DFT results

SnSbSe3 (space group P2_1/m) / r²SCAN+rVV10 / g(E_F) 0.47 per eV per atom
Bi2AsS2 (space group C2/m) / r²SCAN+rVV10 / electron effective mass at 3° from the a axis 0.092 m₀ / electron effective mass along b 0.96 m₀ / electron effective mass m_e* at 3° from the (001) normal 1.1 m₀